DFT results

SnSiO₄(100) in Pmn2₁, no. 31, 5.9 Å film; PET-MAD-S 1.6 (machine-learned potential); surface energy σ 0.87 J/m²
GaSb (gallium antimonide) in P4/mmm, no. 123, (110)-oriented surface, 11.6 Å film; PBEsol+D3(BJ) (remark: doubtful: it includes the strain energy of another functional's geometry); surface energy σ 0.79 J/m²
TaNbAsP(010) in Imm2, no. 44, 8.5 Å film; GGA-PBEsol; surface energy σ 2.82 J/m²
SrPb(010) in Cmcm, no. 63, 6.1 Å film; PET-MAD-S 1.6 (machine-learned potential); surface energy σ 0.34 J/m²
Fe₂PtPd(110) in Pmmm, no. 47, 8.7 Å film; LDA (remark: doubtful: it includes the strain energy of another functional's geometry); surface energy σ 2.26 J/m²
wurtzite zinc telluride(101̄0) in P6₃mc, no. 186, 3.8 Å film; GGA-PBE; surface energy σ 0.18 J/m² [observed: ZnTe (F-43m): surface energy 0.56 J/m² ((110) face, fracture energy, fracture experiments)]
ZrHfO4 in Pmmn, (010) surface, 3.5 Å film; GGA-PBE (remark: doubtful: it includes the strain energy of another functional's geometry); surface energy σ 0.91 J/m²
Cd₂SiO₄ (cadmium orthosilicate) in Pbam, no. 55, (010)-oriented surface, 14.6 Å film; GGA-PBE; surface energy σ 1.12 J/m²
CaYAsS(110) in P4/mmm, no. 123, 11.4 Å film; SevenNet-l3i5 (machine-learned potential); surface energy σ 0.53 J/m²
Pb₂SSe(112̄0) in P3m1, no. 156, 10.4 Å film; LDA (remark: doubtful: it includes the strain energy of another functional's geometry); surface energy σ 0.53 J/m²
Ni2GeSi in Pmm2, (110) surface, 4.5 Å film; GGA-PBEsol; surface energy σ 1.06 J/m²
Fe₂CoNi(110) in Pmmm, no. 47, 3.9 Å film; EAM (force field); surface energy σ 1.59 J/m²
SrSi₂ (strontium disilicide) in R3̄m, no. 166, (112̄0)-oriented surface, 5.8 Å film; PW91 (remark: doubtful: it includes the strain energy of another functional's geometry); surface energy σ 0.81 J/m²
In₅PAs₄(112̄0) in R3m, no. 160, 6.5 Å film; GGA-PBE; surface energy σ 0.50 J/m²
rammelsbergite (nickel diarsenide), (100)-oriented surface, 7.0 Å film; GGA-PBEsol; surface energy σ 1.48 J/m²
MoNi3 in Pmmn, (100) surface, 8.4 Å film; PET-OMAD-S (machine-learned potential); surface energy σ 2.46 J/m²